DFT results

compound & symmetry & case & theory & result \\
\hline
orthorhombic BeGeMn$_2$O$_4$ & C222$_1$ & - & PBE+U & lattice parameter along the a axis 6.805 Å; lattice parameter b 9.275 Å; cell length c 6.641 Å \\
BaHfZn2 & P4/mmm & - & GGA-PBEsol & lattice parameter along the a axis 3.420 Å; cell length c 7.729 Å; mass density 8.205 g/cc; mean nearest-neighbour distance 2.964 Å; minimum first-shell distance around Hf 2.812 Å; maximum first-shell Hf–neighbour separation r$_{max}$ 2.812 Å \\
Ba4FeNiO8 & Pc & +1.5% biaxial strain in the (001) plane & GGA-PBE & lattice parameter along the a axis 6.214 Å; lattice parameter b 7.824 Å; cell length c 11.36 Å; mass density 5.423 g/cc; mean nearest-neighbour distance 2.046 Å; minimum first-shell distance around Fe 1.781 Å \\
rhombohedral cadmium tin sulfide (CdSnS$_2$) & R3m & uniaxial strain ε = +0.75% along [1-100] & PBE+D3(BJ) & lattice parameter along the a axis 4.083 Å; cell length c 22.50 Å; mass density 4.552 g/cc; mean nearest-neighbour distance 2.546 Å; minimum first-shell distance around Cd 2.452 Å; maximum first-shell Cd–neighbour separation r$_{max}$ 2.453 Å \\
orthorhombic hafnium zirconium titanium oxide (HfZrTiO$_6$) & Imm2 & - & r²SCAN & lattice parameter along the a axis 3.540 Å; lattice parameter b 4.982 Å; cell length c 10.52 Å; mass density 7.404 g/cc; mean nearest-neighbour distance 2.122 Å \\
Na2SnWO6 & R-3 & -0.75% biaxial strain in the (0001) plane & GGA-PBEsol & lattice parameter along the a axis 5.448 Å; cell length c 13.62 Å; mass density 6.325 g/cc; mean nearest-neighbour distance 2.010 Å; minimum first-shell distance around Na 2.324 Å; maximum first-shell Na–neighbour separation r$_{max}$ 2.324 Å \\
trigonal titanium niobium vanadium nitride (Ti$_2$Nb$_3$VN$_6$) & P3m1 & - & GGA-PBEsol & lattice parameter along the a axis 3.005 Å; cell length c 14.98 Å; mass density 7.221 g/cc; mean nearest-neighbour distance 2.122 Å; minimum first-shell distance around V 2.072 Å; maximum first-shell V–neighbour separation r$_{max}$ 2.082 Å \\
rhombohedral niobium chromium carbide (NbCr$_4$C$_5$) & R-3m & - & GGA-PBEsol & lattice parameter along the a axis 2.956 Å; cell length c 35.21 Å; mass density 6.751 g/cc; mean nearest-neighbour distance 2.045 Å \\